{"formula": "BaV3O8", "sg": "C2/m", "case": "(001) in-plane biaxial strain of +2%", "xc": "PBEsol", "magnetic moment [μB per atom]": 0.08}
{"formula": "HfMoSe4", "sg": "P-3m1", "xc": "optB88-vdW", "volume [Å³ per atom]": 23.7}